We ran r2SCAN+rVV10 on rev-vdW-DF2 geometries on an ordered monolayer of the sulfonic acid C12H26O3S (R-SO3H → RSO3* + H*, R = dodecyl, H* on a surface anion) on clean α-Al₂O₃(11̄02) surface (remark: this kind of calculation missed its lab check) and found that its packing density with the lowest energy per molecule (out of 2.74 and 4.11) is 4.11 molecules/nm².
When an ordered monolayer of the sulfonic acid C8H18O3S (R-SO3H → RSO3* + H*, R = octyl, H* on a surface anion) on bare tetragonal SrTiO3(001), SrO-ended is calculated with rev-vdW-DF2 (remark: this kind of calculation missed its lab check), the packing density with the lowest energy per molecule (out of 2.2, 3.3 and 4.95) is 2.20 molecules/nm².
We ran r2SCAN+rVV10 on rev-vdW-DF2 geometries on an ordered monolayer of the thiol C4H10S (R-SH → RS* + H*, R = butyl, H* on a surface anion) on bare monoclinic ZrO2(001) (remark: this kind of calculation missed its lab check) and found that its packing density with the lowest energy per molecule (out of 2.48 and 3.73) is 2.48 molecules/nm².
We ran optB88-vdW on rev-vdW-DF2 geometries on an ordered monolayer of the carboxylic acid C7H5F9O2 (R-COOH → RCOO* + H*, R = 1H,1H,2H,2H-perfluorohexyl, H* on a surface anion) on bare monoclinic HfO₂(001) substrate (remark: this kind of calculation missed its lab check; at one density or more, includes a rearrangement of the surface) and found that its packing density with the lowest energy per molecule (out of 1.9, 2.53 and 3.79) is 1.90 molecules/nm².
We ran optB88-vdW on rev-vdW-DF2 geometries on an ordered monolayer of the phosphonic acid C6H2F5O3P (R-PO(OH)2 → RPO3H* + ½ H2, R = pentafluorophenyl) on bare (110) surface of RuAl (remark: this kind of calculation missed its lab check; r2SCAN+rVV10's magnetism here may be an artefact) and found that its packing density with the lowest energy per molecule (out of 2.66, 3.19 and 3.99) is 3.99 molecules/nm².
When an ordered monolayer of the silanetriol C11H24O3Si (O-H* + R-Si(OH)3 → O-Si(OH)2R* + H2O, R = undec-10-enyl) on (0001) face of beta-Si₃N₄ covered with 6.0 OH and 6.0 NH per nm² is calculated with optB88-vdW on rev-vdW-DF2 geometries (remark: this kind of calculation missed its lab check; the silanes aren't cross-linked), the packing density with the lowest energy per molecule (out of 2 and 4) is 2.00 molecules/nm².
When an ordered monolayer of the amine C10H6F17N (R-NH2 → RNH2*, R = 1H,1H,2H,2H-perfluorodecyl) on bare Cu(100) is calculated with r2SCAN+rVV10 on rev-vdW-DF2 geometries (remark: this kind of calculation missed its lab check), the packing density with the lowest energy per molecule (out of 2.25, 2.63 and 3.16) is 2.25 molecules/nm².
When an ordered monolayer of the carboxylic acid C11H5F17O2 (R-COOH → RCOO* + ½ H2, R = 1H,1H,2H,2H-perfluorodecyl) on bare (110) surface of NiAl is calculated with optB88-vdW on rev-vdW-DF2 geometries (remark: this kind of calculation missed its lab check), the packing density with the lowest energy per molecule (out of 2.47, 2.89 and 3.46) is 2.89 molecules/nm².
We ran rev-vdW-DF2 on an ordered monolayer of the phosphonic acid C12H11O3P (R-PO(OH)2 → RPO3H* + H*, R = biphenyl-4-yl, H* on a surface anion) on bare GaN(10-10) (remark: this kind of calculation missed its lab check; at one density or more, protons moved, so the layer isn't quite the equation's product) and found that its packing density with the lowest energy per molecule (out of 2.43, 3.04 and 4.06) is 3.04 molecules/nm².
When an ordered monolayer of the alkyne C14H26 (R-C≡CH → RCC* + ½ H2, R = dodecyl) on bare Pt(111) is calculated with BEEF-vdW on rev-vdW-DF2 geometries (remark: this kind of calculation missed its lab check), the packing density with the lowest energy per molecule (out of 3.75, 4.28 and 5) is 3.75 molecules/nm².
When an ordered monolayer of the aminosilane C14H16F17NSi (O-H* + R-SiMe2(NMe2) → O-SiMe2R* + HNMe2, R = 1H,1H,2H,2H-perfluorodecyl) on 4H-SiC(0001), with one OH on each top Si atom is calculated with rev-vdW-DF2 (remark: this kind of calculation missed its lab check; on the hexagonally stacked one of this polytype's two terraces; at one density or more, the reference surface relaxed to a lower form), the packing density with the lowest energy per molecule (out of 2.04, 2.44 and 3.05) is 2.04 molecules/nm².